Calculated properties

Formula & Space group & Theory & Result \\
\hline
MoNbBa2O6 & Fm-3m & DFT-r2SCAN & ρ 6.76 g/cc \\
CrPrGe3 & P6_3/mmc & DFT-r2SCAN & enthalpy of formation -0.44 eV/atom \\
AlSc2 & P6_3/mmc & DFT-r2SCAN & B0 74 GPa; shear modulus G 51 GPa; modulus of elasticity in tension 124 GPa \\
MoW2Te6 & Cm & DFT-HSE06 & theoretical bandgap energy 1.35 eV \\